Simulation summary

formula; symmetry; system; functional; remark; result
low quartz (SiO2); -; pair made of a Si vacancy and an interstitial H atom, charge -2, spin 1/2, about C1 symmetry, nucleus: O with 1 Si at 1.64 Å, with the most spin; PBEsol on HSE06 geometries; -; "isotropic hyperfine interaction with the oxygen-17 nucleus -25.7 MHz; ¹⁷O anisotropic HFCC A_aniso (A∥ = A_iso + 2A_aniso) -118 MHz; e²qQ/h for ¹⁷O -11.2 MHz; atomic spin population (Voronoi partitioning) 0.775 electrons"
monoclinic HfO2; -; Fe incorporated on the Hf sublattice, charge -1, spin 5/2, about C1 symmetry, nucleus: O with 2 Hf at 2.02 to 2.03 Å and 1 Fe at 2.06 Å, 2.06 Å from the atom with the most spin; HSE06; -; "isotropic hyperfine interaction with the oxygen-17 nucleus -11.2 MHz; ¹⁷O anisotropic HFCC A_aniso (A∥ = A_iso + 2A_aniso) -3.63 MHz; e²qQ/h for ¹⁷O -1.17 MHz; η_EFG 0.84; atomic spin population (Voronoi partitioning) 0.120 electrons; s-orbital spin population in the atom's PAW sphere 0.007 electrons"
rutile TiO2; -; Al incorporated on the Ti sublattice, charge +1, spin 1, about Cs symmetry, nucleus: O with 3 Ti at 1.92 to 2.04 Å, 2.75 Å from the atom with the most spin, mean of 2 alike; r²SCAN on HSE06 geometries; in a test radical the isotropic part was over 25% off the all-electron value; "isotropic hyperfine interaction with the oxygen-17 nucleus -6.69 MHz; ¹⁷O anisotropic HFCC A_aniso (A∥ = A_iso + 2A_aniso) 2.84 MHz"
theta-Al2O3; -; interstitial H atom, charge 0, spin 1/2, about Cs symmetry, nucleus: O with 3 Al at 1.76 to 1.83 Å, 2.46 Å from the atom with the most spin; PBEsol on HSE06 geometries; this charge is never the stable one; "isotropic hyperfine interaction with the oxygen-17 nucleus -32.8 MHz; ¹⁷O anisotropic HFCC A_aniso (A∥ = A_iso + 2A_aniso) -7.09 MHz; e²qQ/h for ¹⁷O 3.37 MHz; atomic spin population (Voronoi partitioning) 0.044 electrons"
monoclinic ZrO2; -; As incorporated on the Zr sublattice, charge -2, spin 1/2, about C1 symmetry, nucleus: O with 3 Zr at 2.06 to 2.17 Å, 3.34 Å from the atom with the most spin; DD-PBE0 on HSE06 geometries; this charge is never the stable one; "isotropic hyperfine interaction with the oxygen-17 nucleus -10.5 MHz; ¹⁷O anisotropic HFCC A_aniso (A∥ = A_iso + 2A_aniso) -2.78 MHz; atomic spin population (Voronoi partitioning) 0.034 electrons"
wurtzite ZnO; P63mc; C on O's site, charge -1, spin 1/2, about C1 symmetry, nucleus: O with 4 Zn at 1.95 to 2.03 Å, 3.22 Å from the atom with the most spin; HSE06; -; "isotropic hyperfine interaction with the oxygen-17 nucleus -16.1 MHz; ¹⁷O anisotropic HFCC A_aniso (A∥ = A_iso + 2A_aniso) -4.32 MHz; e²qQ/h for ¹⁷O 0.54 MHz; η_EFG 0.66; atomic spin population (Voronoi partitioning) 0.025 electrons; s-orbital spin population in the atom's PAW sphere 0.002 electrons"